When CoNi5 in P-62m (under biaxial strain of -2% in the (0001) plane) is calculated with r²SCAN, the V/N is 10.3 Å³ per atom.
We ran HSE06 on Ta3Mo5 in P4/mmm and found that its V/N is 16.2 Å³ per atom.
When AgNaTa2O6 in Amm2 is calculated with SevenNet-0 (machine-learned potential), the V/N is 12.7 Å³ per atom.
When C2H12F6N6Ti in C2/m (at 4 GPa) is calculated with PET-OMat-S+D3(BJ) (machine-learned potential), the V/N is 8.4 Å³ per atom.
We ran r²SCAN on BaRu2Ge2 in Fddd (-1.5% biaxial strain in the (010) plane) and found that its V/N is 21.2 Å³ per atom.
We ran MACE-MPA-0 (machine-learned potential) on MoIrSi in P-62m and found that its V/N is 14.0 Å³ per atom.
We ran SevenNet-0 (machine-learned potential) on Nb6AlGa in Amm2 and found that its V/N is 17.7 Å³ per atom.
When Ti2Ta2Cr2C3 in C2/m is calculated with PBEsol, the V/N is 11.8 Å³ per atom.